Calculations on the Mo-Co compound MoCo₇ (P6̄m2, No. 187) with optB86b-vdW yield a formation energy per atom of 0.02 eV atom⁻¹.

With r²SCAN, we obtain for TaWFe2Co8 (P-4m2) an electronic DOS in a window of about ±0.4 eV centered on the Fermi energy of 1.073 states/eV per atom, a spin polarisation near the Fermi level of -51.52 % and a largest atomic spin magnetic moment of 2.969 μB.

Calculations on strontium indium sulfide (SrIn₂S₄) (I422, No. 97) with LDA (remark: doubtful: it includes the strain energy of another functional's geometry) yield a formation energy per atom of -1.10 eV atom⁻¹.

With r²SCAN, we obtain for lead bismuth iodide (Pb₂BiI) (R3̄m, No. 166) a formation energy per atom of -0.34 eV atom⁻¹.

With HSE, we obtain for Ge₂C₃ (C2/m, No. 12) an E_onset (α = 10 μm⁻¹) of 3.031 eV, a reflectivity at 589 nm of 28.46 %, a 589 nm refractive index of 3.286, a k at 589 nm of 0.059, a 193 nm refractive index of 3.160 and a k at 193 nm of 2.277.

With r²SCAN, we obtain for Ga₅AlN₃As₃ (P3m1, No. 156) a mass density of 5.388 g cm⁻³, a mean nearest-neighbour distance of 2.107 angstrom, a unit cell dimension a of 3.584 angstrom, a unit-cell parameter c of 17.80 angstrom and a mean bond length between the N site and its 4 nearest neighbours of 2.083 angstrom.

Calculations on Cd3Y4Fe2 (P2/m) (spins ferromagnetic) with SCAN+rVV10 yield a magnetic moment of 0.36 μB/atom.

Calculations on the Ni-Au-Cu compound Ni₃AuCu₂ (P6/mmm, No. 191) with PET-OMat-S (machine-learned potential) yield a c44 of 42.32 GPa, an isotropic Poisson ratio (VRH) of 0.292, a polycrystalline P-wave velocity of 4.752 km s⁻¹, a shear sound speed (polycrystalline) of 2.575 km s⁻¹ and a Debye temperature (elastic) of 352.8 K.

With GGA-PBEsol, we obtain for Sc6Cu4AlIn (Cmmm) (remark: doubtful: it relaxed to a cell whose proportions differ from the given one's by over 8%) an electronic DOS in a window of about ±0.4 eV centered on the Fermi energy of 0.818 states/eV per atom and an E − E(I4/mmm ordering) of -1.311 meV atom⁻¹.

Calculations on zirconium platinum nickel silicide (Zr₂PtNiSi₄) (Cmc2₁, No. 36) with GGA-PBEsol yield an atomic volume of 15.5 Å³/atom.

Calculations on Mg3ZnO4 (Pmmm) (+1% biaxial strain in the (100) plane) with GGA-PBEsol yield an atomic volume of 9.6 Å³/atom.

Calculations on ordered inverse spinel Zn₂TiO₄ (+0.75% (001) biaxial strain) with r²SCAN (remark: doubtful) yield a hole eff. mass (directional harmonic avg.) of 1.695 m₀.

With r²SCAN, we obtain for Rb2WClI2Br3 (Fmm2) (+1% uniaxial strain along [100], other dimensions held) a mean nearest-neighbour distance of 2.821 angstrom, a smallest first-neighbour distance of rubidium of 3.787 angstrom and a longest center-to-vertex distance in the Rb coordination polyhedron of 3.910 angstrom.

With GGA-PBEsol, we obtain for the Rh-Pd-Pt compound Rh₆PdPt (Cmmm, No. 65) a minimum optical phonon frequency ω_min at the Γ point (imaginary modes negative) of 112.6 1/cm.

Calculations on hafnium zirconium oxide (Hf₃ZrO₈) (P4̄m2, No. 115) with GGA-PBEsol (remark: doubtful) yield a hole eff. mass (directional harmonic avg.) of 1.256 m₀.

Calculations on cesium indium chloride (Cs₂InCl₅) (P4/mmm, No. 123) (-0.5% [100] uniaxial strain) with HSE yield a theoretical Eg^dir of 4.397 eV, an E_strained − E_unstrained of 0.048 meV atom⁻¹ and a σ_uniaxial (tensile > 0) of -0.086 GPa.